First-principles data

Crystal & Symmetry & Case & Functional & Remark & Result \\
\hline
C19H20O & Cmc21 & O vacancy, in equilibrium with the phases into which the crystal would decompose & r2SCAN+rVV10 with HSE06 band edges & - & formation energy with Fermi level at valence band top (charge +1) 1.63 eV; formation energy with Fermi level at valence band top (charge 0) 2.95 eV; formation energy with Fermi level at valence band top (charge -1) 6.56 eV \\
hexagonal In₃PO₄ & P6₃ & vacancy on the In sublattice, in the growth regime where the defect forms most readily & r2SCAN with HSE06 band edges & - & formation energy with Fermi level at valence band top (charge 0) 0.68 eV; formation energy with Fermi level at valence band top (charge -1) 0.70 eV \\
monoclinic AgInW₂O₈ & P2/c & Sr incorporated on the Ag sublattice, in the growth regime where the defect forms most readily & r2SCAN with HSE06 band edges & further charges may be stable & formation energy with Fermi level at valence band top (charge +1) -1.44 eV; formation energy with Fermi level at valence band top (charge 0) 1.36 eV \\
trigonal Mg₂Ga₂SeS₄ & P-3m1 & Se-on-S antisite, Wyckoff position 2d (1/3, 2/3, 0.4), most favorable growth conditions for the defect & r2SCAN+rVV10 with HSE06 band edges & - & formation energy with Fermi level at valence band top (charge 0) -0.09 eV \\